Computed values

zinc gallium sulfide (P-42m, #111) by r2SCAN+D3(BJ) (remark: doubtful: it includes the strain energy of another functional's geometry) → energy relative to the I-4 structure 6.22 meV/atom
H2 Li1 N1 (Pccn, #56) by DFT-LDA (remark: doubtful: it includes the strain energy of another functional's geometry) → energy relative to the I-4 structure 13.72 meV/atom